compound	symmetry	system	theory	remark	result
AuBe5-type HfNi5	-	ε_[110] = +3%, uniaxial	SCAN	doubtful	net magnetic moment μ 0.3 Bohr magnetons per atom
Al2AsP	P-4m2, No. 115	ε_[110] = -1%, uniaxial	GGA-PBE	-	lattice parameter a 3.959 Å; unit-cell parameter c 5.634 Å; ρ_calc 3.007 g/cm³; mean NN distance 2.415 Å; shortest Al–X distance (X in the first shell) 2.400 Å; longest center-to-vertex distance in the Al coordination polyhedron 2.459 Å
LiFeO2	R-3m	-	GGA-PBEsol	-	volume per atom 8 Å³/atom
F5Mn3O	P-1, No. 2	-	GGA-PBEsol	not the ground state	lattice parameter a 5.720 Å; b 5.746 Å; unit-cell parameter c 7.566 Å; ρ_calc 4.205 g/cm³; mean NN distance 2.001 Å; shortest O–X distance (X in the first shell) 1.898 Å